Simulation summary

| Compound | Method | ρ [g/cc] | ⟨d$_{NN}$⟩ [Å] | Unit cell dimension a [Å] | Cell length c [Å] | Average distance from the Zn site to its 4 nearest neighbors [Å] | measured |
|---|---|---|---|---|---|---|---|
| defect chalcopyrite zinc indium telluride | DFT-PBEsol | 5.838 | 2.694 | 6.102 | 12.31 | 2.648 | density 5.83 g/cm³ (defect chalcopyrite), a = 6.122, c = 12.24 Å (defect chalcopyrite, 298 K) |